| formula | space group | method | remark | theoretical Hubbard-I band gap, where it vanishes or is determined by a 4f level [eV] |
|---|---|---|---|---|
| Ce2O2Se | P-3m1 | PBEsol with Hubbard-I f levels | probably, if the other bands' is wider than in PBEsol | 2.9 |
| Sn8Pd8Mg7Tm | F-43m | PBEsol with Hubbard-I f levels | - | 0.00 |